| Formula | System | Theory | Remark | Reaction energy for dissociation at 0 K [eV] |
|---|---|---|---|---|
| the gas-phase dissociation P(SH)2⁺ → P(SH)⁺ + SH | - | ωB97M-V//ωB97X-D3(BJ) | not checked against measurements | 3.68 |
| breakup of the free negative ion WCl$_{6}$⁻ into WCl$_{5}$ and Cl⁻ fragments | - | ωB97M-V//ωB97X-D3(BJ) | not checked against measurements | 2.72 |
| the gas-phase dissociation PMe⁺ → P + CH3⁺ | - | ωB97M-V//ωB97X-D3(BJ) | not checked against measurements | 3.86 |
| Bi⁻ formation from gas-phase BiI⁻ by iodine atom loss | - | ωB97M-V//ωB97X-D3(BJ) | not checked against measurements; a ground state's spin is unsure | 2.76 |
| gas-phase reaction FeO(OH)⁻ → Fe(OH)⁻ + O | - | ωB97M-V//ωB97X-D3(BJ) | not checked against measurements; unsure, as CCSD(T) disagrees | 5.26 |
| loss of H⁺ from gas-phase GeH$_{3}$Br⁺ leaving neutral GeH$_{2}$Br | - | ωB97M-V//ωB97X-D3(BJ) | not checked against measurements | 6.75 |
| gas-phase dissociation Al(iBu)⁺ → Al⁺ + iBu | - | ωB97M-V//ωB97X-D3(BJ) | not checked against measurements | 1.38 |
| gas-phase F-loss channel [WF$_{5}$(SH)]⁺ → [WF$_{4}$(SH)]⁺ + F | - | ωB97M-V//ωB97X-D3(BJ) | not checked against measurements | 3.02 |
| the gas-phase dissociation TiMeF⁻ → TiF + CH3⁻ | - | ωB97M-V//ωB97X-D3(BJ) | not checked against measurements | 3.43 |
| loss of H⁺ from gas-phase C$_{2}$HF$_{3}$⁺ leaving neutral C$_{2}$F$_{3}$ | parent molecule: trifluoroethylene | ωB97M-V//ωB97X-D3(BJ) | not checked against measurements | 8.67 |
| gas-phase dissociation SiI(NMe2)⁻ → SiI⁻ + NMe2 | - | ωB97M-V//ωB97X-D3(BJ) | not checked against measurements | 3.16 |
| BCl$_{2}$⁻ + SiH$_{3}$ dissociation channel of gas-phase B(SiH$_{3}$)Cl$_{2}$⁻ | - | ωB97M-V//ωB97X-D3(BJ) | not checked against measurements | 3.07 |
| the gas-phase dissociation nBu⁻ → nPr + CH2⁻ | parent molecule: butyl radical | ωB97M-V//ωB97X-D3(BJ) | not checked against measurements; the ion is at best metastable | 3.52 |
| CH$_{2}$⁺ formation via neutral loss of SH from CH$_{2}$SH⁺ in the gas phase | parent molecule: sulfanylmethyl radical | ωB97M-V//ωB97X-D3(BJ) | not checked against measurements | 6.63 |
| gas-phase fragmentation [SnCl$_{2}$(NH$_{3}$)]⁻ (weakly associated fragments) → [SnCl$_{2}$]⁻ + NH$_{3}$ | - | ωB97M-V//ωB97X-D3(BJ) | not checked against measurements | 0.26 |
| the gas-phase dissociation SiMe2(OSiMe3)2⁺ → (CH3)3SiOSi(CH3)OSi(CH3)3⁺ + CH3 | parent molecule: octamethyltrisiloxane | ωB97M-V//ωB97X-D3(BJ) | not checked against measurements | 0.61 |
| gas-phase dissociation SiH3(NEtMe)⁺ → SiH2(NEtMe)⁺ + H | - | ωB97M-V//ωB97X-D3(BJ) | not checked against measurements | 1.96 |
| the gas-phase dissociation GeH2(PH3)⁺ → GeH2 + PH3⁺ | - | ωB97M-V//ωB97X-D3(BJ) | not checked against measurements | 2.97 |
| gas-phase Cl-loss channel [WFCl]⁺ → [WF]⁺ + Cl | - | ωB97M-V//ωB97X-D3(BJ) | not checked against measurements | 4.55 |
| gas-phase dissociation Ir(MeCp)(CO)⁺ → Ir(CO) + MeCp⁺ | - | ωB97M-V//ωB97X-D3(BJ) | not checked against measurements; a ground state's spin is unsure | 4.47 |
| the gas-phase dissociation Sr(O2CH)2⁺ (rearranged) → Sr(O2CH)⁺ + O2CH | - | ωB97M-V//ωB97X-D3(BJ) | not checked against measurements | 1.19 |
| gas-phase reaction NiO$_{2}$⁻ → NiO⁻ + O | - | ωB97M-V//ωB97X-D3(BJ) | not checked against measurements; unsure, as CCSD(T) disagrees; a ground state's spin is unsure | 4.80 |
| gas-phase dissociation As(NMe2)2⁻ → As(NMe2) + NMe2⁻ | - | ωB97M-V//ωB97X-D3(BJ) | not checked against measurements; a ground state's spin is unsure | 2.74 |
| gas-phase dissociation Ti(NEtMe)4⁺ → Ti(NEtMe)3⁺ (rearranged) + NEtMe | - | ωB97M-V//ωB97X-D3(BJ) | not checked against measurements | 1.98 |
| Fe(PF$_{3}$)⁻ + PF$_{3}$ dissociation channel of gas-phase Fe(PF$_{3}$)$_{2}$⁻ | - | ωB97M-V//ωB97X-D3(BJ) | not checked against measurements | 1.39 |
| the gas-phase dissociation HfCp2Me⁺ → HfCpMe⁺ + Cp | - | ωB97M-V//ωB97X-D3(BJ) | not checked against measurements | 5.21 |
| unimolecular decomposition of isolated Sc(OH)⁻ to OH⁻ and atomic Sc | - | ωB97M-V//ωB97X-D3(BJ) | not checked against measurements | 3.61 |
| gas-phase dissociation Sn(OtBu)4⁺ (rearranged) → Sn(OtBu)3⁺ + OtBu | - | ωB97M-V//ωB97X-D3(BJ) | not checked against measurements | 1.99 |
| the gas-phase dissociation Zr(OtBu)⁺ → Zr⁺ + OtBu | - | ωB97M-V//ωB97X-D3(BJ) | not checked against measurements; an atom's spin-orbit lowering may be too small | 5.58 |
| gas-phase dissociation disilazane⁺ → NSi2H6 + H⁺ | - | ωB97M-V//ωB97X-D3(BJ) | not checked against measurements | 8.86 |
| gas-phase dissociation FeCp(NH2)⁺ → Fe(NH2) + Cp⁺ | - | ωB97M-V//ωB97X-D3(BJ) | not checked against measurements; a structure keeps a stray imaginary mode; a ground state's spin is unsure | 4.64 |
| gas-phase reaction ScFCl$_{2}$⁻ → ScFCl⁻ + Cl | - | ωB97M-V//ωB97X-D3(BJ) | not checked against measurements | 5.54 |